## BaAg23CdNi7F48 in P-1, no. 2
r2SCAN+U results
theoretical E_gap: 0.21 eV

## MnInPO4 in Pna21, no. 33
r2SCAN+U results
incompressibility: 33 GPa

## In2SbAs in P212121, (010) surface
r2SCAN+rVV10 results
remark: perhaps lowered by a distortion
specific surface energy: 0.45 J/m^2

## Sc3O in P-3m1
r²SCAN results
V/N: 20.3 Å³/atom

## CdBe4Te5 in P-4m2, no. 115
r2SCAN+rVV10 results
shear modulus G: 31 GPa
Young's modulus E: 78 GPa

## Ni2IrPt2 in P2/m, no. 10
r²SCAN results
D_calc: 17.32 g/cm^3
ΔE vs. competing phases: 40 meV atom⁻¹
cohesive energy Ec: 5.62 eV atom⁻¹
Fermi-level density of states: 0.99 per eV per atom

## ScZr2As in P42/n, no. 86
r²SCAN results
V/N: 20.8 Å³/atom

## La2AuSi2 in C2/m, no. 12
r²SCAN results
incompressibility: 77 GPa

## NbCu3Po4 in P-43m
r²SCAN results
incompressibility: 32 GPa

## Rb3CrSe4 in Pnma, no. 62, (210) surface plane
r2SCAN+rVV10 results
work function: 4.12 eV

## Li2CuSbS4 in I-42m, no. 121
r²SCAN results
formation enthalpy: -0.75 eV atom⁻¹

## ZnBe3Te4 in P-43m, no. 215
G0W0 with spin-orbit coupling results
theoretical E_gap: 2.88 eV